Zr3GeCN in #164 was studied in r2SCAN meta-GGA, where its electrons per atom (filled shells, Zr 4d) equals 2.8, its band centre from the Fermi level (filled shells, Zr 4d) equals -3.20 eV, its electrons per atom (filled shells, Ge 4s) equals 1.5, its band centre from the Fermi level (filled shells, Ge 4s) equals -8.74 eV, its electrons per atom (filled shells, Ge 4p) equals 2.8 and its band centre from the Fermi level (filled shells, Ge 4p) equals -2.88 eV.
Within r2SCAN meta-GGA, TiVMo14 in #65 is found to have an electrons per atom (filled shells, Ti 3d) of 2.8, a band centre from the Fermi level (filled shells, Ti 3d) of -1.80 eV, an electrons per atom (filled shells, V 3d) of 3.8, a band centre from the Fermi level (filled shells, V 3d) of -1.79 eV, an electrons per atom (filled shells, Mo 4d) of 5.2 and a band centre from the Fermi level (filled shells, Mo 4d) of -2.76 eV.
Yb2Te4O11 in #15 was studied in r2SCAN meta-GGA, where its electrons per atom (filled shells, Te 5p) equals 1.9, its band centre from the valence band top (filled shells, Te 5p) equals -4.38 eV, its electrons per atom (filled shells, O 2p) equals 5.0 and its band centre from the valence band top (filled shells, O 2p) equals -2.76 eV.
Within r2SCAN+rVV10, C16H10Fe2N2O5S in P-1 is found to have an electrons per atom (filled shells, C 2p) of 2.6, a band centre from the valence band top (filled shells, C 2p) of -5.70 eV, an electrons per atom (filled shells, O 2p) of 4.4, a band centre from the valence band top (filled shells, O 2p) of -6.60 eV, an electrons per atom (filled shells, S 3p) of 4.2 and a band centre from the valence band top (filled shells, S 3p) of -3.29 eV.
Within r2SCAN meta-GGA, Tb2CuGe6 in #38 is found to have an electrons per atom (filled shells, Ge 4p) of 2.7 and a band centre from the Fermi level (filled shells, Ge 4p) of -3.52 eV.
Ni5CrO4(BO3)2 in #26 was studied in r2SCAN+U, where its electrons per atom (filled shells, O 2p) equals 5.1 and its band centre from the Fermi level (filled shells, O 2p) equals -4.12 eV.
BaY4Au5 in #123 was studied in r2SCAN meta-GGA, where its electrons per atom (filled shells, Ba 5p) equals 6.0, its band centre from the Fermi level (filled shells, Ba 5p) equals -14.19 eV, its electrons per atom (filled shells, Y 4d) equals 2.2, its band centre from the Fermi level (filled shells, Y 4d) equals -2.62 eV, its electrons per atom (filled shells, Au 5d) equals 9.6 and its band centre from the Fermi level (filled shells, Au 5d) equals -4.95 eV.
Y5AlGe2 in #140 was studied in r2SCAN meta-GGA, where its electrons per atom (filled shells, Ge 4p) equals 3.1 and its band centre from the Fermi level (filled shells, Ge 4p) equals -2.33 eV.
Within r2SCAN meta-GGA, RbCdPdF6 in #74 is found to have an electrons per atom (filled shells, Rb 4p) of 6.0, a band centre from the valence band top (filled shells, Rb 4p) of -8.69 eV, an electrons per atom (filled shells, Cd 4d) of 10, a band centre from the valence band top (filled shells, Cd 4d) of -6.77 eV, an electrons per atom (filled shells, Pd 4d) of 7.9 and a band centre from the valence band top (filled shells, Pd 4d) of -3.00 eV.
Within r2SCAN meta-GGA, LaY4Sc in #12 is found to have an electrons per atom (filled shells, La 5d) of 2.7, a band centre from the Fermi level (filled shells, La 5d) of -1.00 eV, an electrons per atom (filled shells, La 4f) of 0.1, a band centre from the Fermi level (filled shells, La 4f) of -0.51 eV, an electrons per atom (filled shells, Y 4d) of 2.0 and a band centre from the Fermi level (filled shells, Y 4d) of -0.88 eV.
BaFeRuO6 in #149 was studied in r2SCAN+U, where its electrons per atom (filled shells, Ba 5p) equals 5.9, its band centre from the Fermi level (filled shells, Ba 5p) equals -11.16 eV, its electrons per atom (filled shells, Fe 3d) equals 5.6, its band centre from the Fermi level (filled shells, Fe 3d) equals -5.70 eV, its electrons per atom (filled shells, Ru 4d) equals 5.3 and its band centre from the Fermi level (filled shells, Ru 4d) equals -5.53 eV.
Within r2SCAN meta-GGA, Ba2Ir2In3 in #12 is found to have an electrons per atom (filled shells, In 5p) of 2.3 and a band centre from the Fermi level (filled shells, In 5p) of -2.84 eV.
Within r2SCAN meta-GGA, KYbSiS4 in #4 is found to have an electrons per atom (filled shells, K 3p) of 6.0, a band centre from the valence band top (filled shells, K 3p) of -12.83 eV, an electrons per atom (filled shells, Yb 5d) of 1.8, an electrons per atom (filled shells, Yb 4f) of 13.3, a band centre from the valence band top (filled shells, Yb 4f) of -1.44 eV and an electrons per atom (filled shells, Si 3p) of 2.2.
CrFe7 in Fm-3m was studied in r2SCAN meta-GGA, where its electrons per atom (filled shells, Cr 3d) equals 5.0, its band centre from the Fermi level (filled shells, Cr 3d) equals -2.89 eV, its electrons per atom (filled shells, Fe 3d) equals 6.7 and its band centre from the Fermi level (filled shells, Fe 3d) equals -2.76 eV.
C12H19N3O2 in #2 was studied in r2SCAN+rVV10, where its electrons per atom (filled shells, N 2p) equals 3.5 and its band centre from the valence band top (filled shells, N 2p) equals -4.48 eV.
Within r2SCAN meta-GGA, La2PdGe in #11 is found to have an electrons per atom (filled shells, La 5d) of 2.0, a band centre from the Fermi level (filled shells, La 5d) of -2.00 eV, an electrons per atom (filled shells, La 4f) of 0.2, a band centre from the Fermi level (filled shells, La 4f) of -1.58 eV, an electrons per atom (filled shells, Pd 4d) of 9.2 and a band centre from the Fermi level (filled shells, Pd 4d) of -3.29 eV.
Ca5Ga5Sn in #187 was studied in r2SCAN meta-GGA, where its electrons per atom (filled shells, Sn 5p) equals 4.2 and its band centre from the Fermi level (filled shells, Sn 5p) equals -1.56 eV.
Within r2SCAN meta-GGA, CuAuZn in I4mm is found to have an electrons per atom (filled shells, Cu 3d) of 9.8, a band centre from the Fermi level (filled shells, Cu 3d) of -2.94 eV, an electrons per atom (filled shells, Au 5d) of 9.8, a band centre from the Fermi level (filled shells, Au 5d) of -5.04 eV, an electrons per atom (filled shells, Zn 3d) of 10 and a band centre from the Fermi level (filled shells, Zn 3d) of -7.77 eV.
Within r2SCAN+rVV10, C24H10Cl4N2 in #15 is found to have an electrons per atom (filled shells, Cl 3p) of 4.9 and a band centre from the valence band top (filled shells, Cl 3p) of -4.41 eV.
Within r2SCAN meta-GGA, Ti6GaSn2 in #189 is found to have an electrons per atom (filled shells, Ti 3d) of 2.9, a band centre from the Fermi level (filled shells, Ti 3d) of -1.18 eV, an electrons per atom (filled shells, Ga 4s) of 1.2, a band centre from the Fermi level (filled shells, Ga 4s) of -6.87 eV, an electrons per atom (filled shells, Ga 4p) of 2.8 and a band centre from the Fermi level (filled shells, Ga 4p) of -2.23 eV.
Ti3RhPtIn3 in P-6 was studied in r2SCAN meta-GGA, where its electrons per atom (filled shells, In 5s) equals 1.1, its band centre from the Fermi level (filled shells, In 5s) equals -6.24 eV, its electrons per atom (filled shells, In 5p) equals 2.4 and its band centre from the Fermi level (filled shells, In 5p) equals -3.32 eV.
Within r2SCAN meta-GGA, Ba2Mg3Pt2 in #12 is found to have an electrons per atom (filled shells, Ba 5p) of 6.0, a band centre from the Fermi level (filled shells, Ba 5p) of -13.96 eV, an electrons per atom (filled shells, Pt 5d) of 9.5 and a band centre from the Fermi level (filled shells, Pt 5d) of -2.96 eV.
Sc3Zn in #71 was studied in r2SCAN meta-GGA, where its electrons per atom (filled shells, Sc 3d) equals 2.0, its band centre from the Fermi level (filled shells, Sc 3d) equals -0.96 eV, its electrons per atom (filled shells, Zn 3d) equals 9.9 and its band centre from the Fermi level (filled shells, Zn 3d) equals -7.08 eV.
NiSeO2 in Pm was studied in r2SCAN+U, where its electrons per atom (filled shells, Ni 3d) equals 8.2, its band centre from the Fermi level (filled shells, Ni 3d) equals -4.15 eV, its electrons per atom (filled shells, Se 4p) equals 3.1, its band centre from the Fermi level (filled shells, Se 4p) equals -4.93 eV, its electrons per atom (filled shells, O 2p) equals 4.8 and its band centre from the Fermi level (filled shells, O 2p) equals -4.53 eV.
Within r2SCAN meta-GGA, Gd2YMg3Rh2Cu in #38 is found to have an electrons per atom (filled shells, Gd 5d) of 2.3, a band centre from the Fermi level (filled shells, Gd 5d) of -2.10 eV, an electrons per atom (filled shells, Gd 4f) of 7.0, a band centre from the Fermi level (filled shells, Gd 4f) of -5.28 eV, an electrons per atom (filled shells, Y 4d) of 2.2 and a band centre from the Fermi level (filled shells, Y 4d) of -2.03 eV.
CsTlW2O8 in P-3m1 was studied in r2SCAN meta-GGA, where its electrons per atom (filled shells, W 5d) equals 3.2, its band centre from the valence band top (filled shells, W 5d) equals -3.05 eV, its electrons per atom (filled shells, O 2p) equals 4.8 and its band centre from the valence band top (filled shells, O 2p) equals -1.59 eV.
Within r2SCAN meta-GGA, La2TiIr4Ge3 in #115 is found to have an electrons per atom (filled shells, Ir 5d) of 8.0, a band centre from the Fermi level (filled shells, Ir 5d) of -3.05 eV, an electrons per atom (filled shells, Ge 4s) of 1.4, a band centre from the Fermi level (filled shells, Ge 4s) of -9.54 eV, an electrons per atom (filled shells, Ge 4p) of 2.9 and a band centre from the Fermi level (filled shells, Ge 4p) of -3.94 eV.
Within r2SCAN+rVV10, BiMo2O7(O3) in #11 is found to have an electrons per atom (filled shells, O 2p) of 4.5 and a band centre from the valence band top (filled shells, O 2p) of -3.53 eV.
La2ScZrPt2 in #72 was studied in r2SCAN meta-GGA, where its electrons per atom (filled shells, La 5d) equals 2.3, its band centre from the Fermi level (filled shells, La 5d) equals -1.53 eV, its electrons per atom (filled shells, La 4f) equals 0.1, its band centre from the Fermi level (filled shells, La 4f) equals -1.85 eV, its electrons per atom (filled shells, Sc 3d) equals 1.8 and its band centre from the Fermi level (filled shells, Sc 3d) equals -2.04 eV.
YAg3Sc2Te6 in #12 was studied in r2SCAN+rVV10, where its electrons per atom (filled shells, Ag 4d) equals 9.9, its band centre from the valence band top (filled shells, Ag 4d) equals -4.02 eV, its electrons per atom (filled shells, Y 4d) equals 1.9, its electrons per atom (filled shells, Sc 3d) equals 1.6, its band centre from the valence band top (filled shells, Sc 3d) equals -2.52 eV and its electrons per atom (filled shells, Te 5s) equals 1.8.
C13H17NO3 in #2 was studied in r2SCAN+rVV10, where its electrons per atom (filled shells, N 2p) equals 3.7 and its band centre from the valence band top (filled shells, N 2p) equals -6.59 eV.
Pu3Si2 in #14 was studied in r2SCAN meta-GGA, where its electrons per atom (filled shells, Pu 6d) equals 2.3, its band centre from the Fermi level (filled shells, Pu 6d) equals -2.25 eV, its electrons per atom (filled shells, Pu 5f) equals 5.3, its band centre from the Fermi level (filled shells, Pu 5f) equals -1.12 eV, its electrons per atom (filled shells, Si 3p) equals 2.6 and its band centre from the Fermi level (filled shells, Si 3p) equals -2.23 eV.